DFT results

Sn7ZnO8 [Amm2], neutral Sn vacancy (site 1 of 5), 32-atom cell
functional: GW (G0W0@r²SCAN)
computed widest gap near the Fermi level: 0.950 eV